Simulation summary

Task: estimate the r2SCAN result for VMn2 (I4/mmm).
Answer: ΔEf 0.15 eV atom⁻¹